{"formula": "MgHg2Zn3Te6", "sg": "P3m1", "xc": "SevenNet-l3i5 (machine-learned potential)", "minimum optical phonon frequency ω_min at the Γ point (imaginary modes negative) [cm^-1]": 16.79}
{"formula": "ScBiIn2O6", "sg": "P-6m2", "xc": "SevenNet-l3i5 (machine-learned potential)", "minimum optical phonon frequency ω_min at the Γ point (imaginary modes negative) [cm^-1]": -77.31}
{"formula": "BaAl4", "sg": "I4/mmm", "case": "+1.5% biaxial strain parallel to (001), zero out-of-plane strain", "xc": "GGA-PBEsol", "minimum optical phonon frequency ω_min at the Γ point (imaginary modes negative) [cm^-1]": 71.65}
{"formula": "Ga5AlP4Sb2", "sg": "Pmm2", "xc": "PET-OMat-S (machine-learned potential)", "minimum optical phonon frequency ω_min at the Γ point (imaginary modes negative) [cm^-1]": 50.43}
{"formula": "MgCu2SiS4", "sg": "I-42m", "xc": "N12", "minimum optical phonon frequency ω_min at the Γ point (imaginary modes negative) [cm^-1]": 93.54, "mean clamped-ion dielectric constant": 5.915, "directionally averaged long-wavelength refractive index": 2.432, "linear birefringence (e-ray index minus o-ray index)": 0.090}
{"formula": "Rb3CrH6", "sg": "Fm-3m", "xc": "MACE-MPA-0 (machine-learned potential)", "minimum optical phonon frequency ω_min at the Γ point (imaginary modes negative) [cm^-1]": -162.6}
{"formula": "YLuCu2Te4", "sg": "P2/m", "xc": "MACE-MPA-0+D3(BJ) (machine-learned potential)", "minimum optical phonon frequency ω_min at the Γ point (imaginary modes negative) [cm^-1]": 50.66}
{"formula": "Mn2CoGe", "sg": "P4/mmm", "xc": "MACE-MPA-0 (machine-learned potential)", "minimum optical phonon frequency ω_min at the Γ point (imaginary modes negative) [cm^-1]": 143.8}
{"formula": "AlWN3", "sg": "Pmc21", "xc": "GGA-PBEsol", "minimum optical phonon frequency ω_min at the Γ point (imaginary modes negative) [cm^-1]": 61.76, "photon energy at which the absorption coefficient reaches 10 μm⁻¹ [eV]": 1.835, "reflectivity at 589 nm [%]": 29.18, "optical constant n at 589 nm": 3.076, "absorption index k at 589 nm": 0.872, "optical constant n at 193 nm": 2.202}
{"formula": "GdAgS2", "sg": "I41md", "xc": "PET-OMat-S (machine-learned potential)", "minimum optical phonon frequency ω_min at the Γ point (imaginary modes negative) [cm^-1]": -31.15}
{"formula": "RhNi3Al4", "sg": "P4/mmm", "xc": "HSE", "minimum optical phonon frequency ω_min at the Γ point (imaginary modes negative) [cm^-1]": 132.2}
{"formula": "HgSn4S2Te3", "sg": "I4/mmm", "xc": "GGA-PBEsol", "minimum optical phonon frequency ω_min at the Γ point (imaginary modes negative) [cm^-1]": -79.15}
{"formula": "La2Ru3CoPb4", "sg": "P-4m2", "xc": "PET-OMat-S (machine-learned potential)", "minimum optical phonon frequency ω_min at the Γ point (imaginary modes negative) [cm^-1]": 14.68}
{"formula": "HfRuBr6", "sg": "P-31m", "xc": "rev-vdW-DF2", "minimum optical phonon frequency ω_min at the Γ point (imaginary modes negative) [cm^-1]": -32.99}
{"formula": "CrCo3", "sg": "Pmmm", "xc": "GGA-PBEsol", "minimum optical phonon frequency ω_min at the Γ point (imaginary modes negative) [cm^-1]": 157.4}
{"formula": "HfPdCoGa", "sg": "F-43m", "xc": "MACE-MPA-0 (machine-learned potential)", "minimum optical phonon frequency ω_min at the Γ point (imaginary modes negative) [cm^-1]": 124.9}